We ran GGA-PBE on orthorhombic Ti<sub>2</sub>MnCo<sub>3</sub> (Pmma) and found that its total magnetic moment per atom is 0.98 μ_B/atom.